Task: estimate the r2SCAN+D3(BJ) result for ordered Sr$_{0.5}$Ca$_{0.5}$O (R$\bar{3}$m) (biaxial ε$_∥$ = +1%, (0001) plane).
Answer: computed smallest valence-to-conduction band gap at the same k-point 4.171 eV

Q: What does HSE give for Al$_2$Sr$_2$Se$_5$ (Ima2)?
A: The computed smallest valence-to-conduction band gap at the same k-point is 1.050 eV.

Task: estimate the GGA-PBEsol result for Li$_4$SiGeS$_6$ (Cm).
Answer: computed smallest valence-to-conduction band gap at the same k-point 1.298 eV

Q: What does HSE give for Ag2CdCl4 (C2/m)?
A: The computed smallest valence-to-conduction band gap at the same k-point is 3.369 eV.